Computed values

## Mg2NaRb2H7 (space group I4/mmm)
DFT-r2SCAN results
conduction-band effective mass parallel to the ab plane: 0.60 m0
electron effective mass along c: 2.0 m0

## GaZnTlO4 (space group R3m)
DFT-r2SCAN results
conduction-band effective mass parallel to the ab plane: 0.19 m0
electron effective mass along c: 0.20 m0

## AgSb5O13 (space group Cmcm)
DFT-r2SCAN results
electron effective mass me* along the b direction: 0.28 m0
effective mass of electrons along the crystallographic a axis: 0.30 m0
electron effective mass along c: 0.31 m0

## La6N3S4Br (space group Pnma)
DFT-r2SCAN results
effective mass of electrons along the crystallographic a axis: 1.4 m0
electron effective mass me* along the b direction: 1.4 m0
electron effective mass along c: 5.7 m0